| Compound | System | Theory | Remark | Result |
|---|---|---|---|---|
| a free-standing (100) film of 5 cation layers cut from monoclinic (P21/c) Hf0.5Zr0.5O2 | Hf and Zr in alternate planes, bare | HSE06 on r2SCAN+rVV10 geometries | this method missed its lab check; the k-mesh can miss a band edge | ionization energy (IE) from the bulk VBM to the higher of the two faces' vacuum levels 8.58 eV; E_vac − E_VBM(bulk) on the side with the lower vacuum level 8.32 eV |
| a free-standing (100) film of 2 cation layers cut from polar orthorhombic (Pca21) ZrO2 | polar axis c, in-plane lattice relaxed, with areas as cut, bare | HSE06 on r2SCAN+rVV10 geometries | not checked against measurements; the film left that phase as it relaxed, and what it became depends on the search; the k-mesh can miss a band edge | VBM depth below the mean vacuum level of the two faces 9.37 eV; electron affinity χ (two-surface average) 3.15 eV; theoretical bandgap energy (counting any surface states) 6.22 eV |
| a free-standing (011) film of 7 cation layers cut from non-polar orthorhombic (Pbcn) HfO2 | indexed on a 4.9 × 5.7 × 5.2 Å cell, bare | HSE06 on r2SCAN+rVV10 geometries | not checked against measurements; the k-mesh can miss a band edge | VBM depth below the mean vacuum level of the two faces 8.20 eV; electron affinity χ (two-surface average) 2.37 eV; theoretical bandgap energy (counting any surface states) 5.84 eV |
| freestanding anatase-phase (I41/amd) TiO₂ nanosheet with (110) faces and 12 cation layers | 1 H₂O adsorbed on each surface per 25 Å² cell | one-shot HSE06 on r2SCAN+rVV10 orbitals and geometries | not checked against measurements; sensitive to the arrangement of H; the k-mesh can miss a band edge | VBM depth below the mean vacuum level of the two faces 8.48 eV |
| freestanding (100)-oriented film of rocksalt MgO (Fm-3m, 12 cation layers thick) | clean surface | one-shot HSE06 on r2SCAN+rVV10 orbitals and geometries | not checked against measurements; the k-mesh can miss a band edge | VBM depth below the mean vacuum level of the two faces 6.24 eV; electron affinity χ (two-surface average) 1.15 eV; theoretical bandgap energy (counting any surface states) 5.09 eV |
| a free-standing (001) film of 6 cation layers cut from polar orthorhombic (Pca21) Hf0.5Zr0.5O2 | polar axis c, Hf and Zr in alternate planes, 1×2 cell, with 2 × (OH⁻ added on the positive face and H⁺ added on the negative face), doped with 2 Y for Hf and 1 O vacancy per 53 Å² cell, dopants in the middle layers | r2SCAN+rVV10 | not checked against measurements; the doped film is only metastable; includes a lasting rearrangement of the host; sensitive to the arrangement of H; the k-mesh can miss a band edge | ionization energy at the positive polar face 6.77 eV; IE of the P⁻ face 6.55 eV; electron affinity (EA) on the face with positive polarisation charge 2.70 eV; electron affinity (negative polarization face) 2.48 eV; theoretical bandgap energy (counting any surface states) 4.06 eV |